Computed values

| formula | space group | method | bulk modulus [GPa] |
|---|---|---|---|
| Ir2Si | Fm-3m, no. 225 | PET-OMAD-S (machine-learned potential) | 268 |